Simulation summary

* free-standing 4-cation-layer (0001) slab of hexagonal P-3m1 La2O3, Miller indices referred to a 3.9 × 3.9 × 6.1 Å cell, 2×2 surface cell, 1 NH3 adsorbed per 53 Å² cell on each surface: r²SCAN+rVV10 (remark: not checked against measurements) surface excess stress parallel to the cell edge of length 7.86 Å (positive values indicate tension) 2.83 N/m, diagonal component of the surface stress tensor perpendicular to the 7.86 Å lattice vector (tension taken as positive) 2.85 N/m, absolute in-plane shear surface stress parallel to the 7.86 Å cell edge 0.01 N/m